compound, symmetry, case, theory, "figure of merit zT at 600 K and optimal hole doping, with κl scaled from its 300 K value"
Cd2NiO4, P4122, temperature: 300, "derived from AMSET without the carriers' screening of phonons (r2SCAN's bands fitted to HSE06's, with spin-orbit coupling), and from the phonons' Boltzmann equation (r2SCAN+U)", 0.21